Ca3PuS4 (calcium plutonium sulfide) (P4/mmm) / r2SCAN meta-GGA / maximum spin moment within an atomic sphere 5.11 Bohr magnetons
La2FeC (lanthanum iron carbide) (Immm) / r2SCAN+rVV10 / maximum spin moment within an atomic sphere 2.11 Bohr magnetons